When Te [Pm3̄m] (+1.5% shear strain between [110] and [001]) is calculated with r²SCAN+D3(BJ), the energy relative to the unstrained cell is 0.125 meV/atom and the shear stress is 0.075 GPa.
When α-Zr₂N₂S (+2.4% biaxial strain in the (11-20) plane, other dimensions held) is calculated with PET-OMat-S+D3(BJ) (machine-learned potential), the energy relative to the unstrained cell is 17.84 meV/atom and the mean in-plane stress, positive in tension is 7.880 GPa.
When In₂GaPSb₂ [Imm2] (+5.4% shear strain between [100] and [001]) is calculated with LDA, the energy relative to the unstrained cell is 9.500 meV/atom and the shear stress is 1.957 GPa.
We ran PBE+D3(BJ) on ZrPCl [P3m1] (-1.6% biaxial strain in the (0001) plane) and found that its energy relative to the unstrained cell is 4.917 meV/atom and its mean in-plane stress, positive in tension is -2.107 GPa.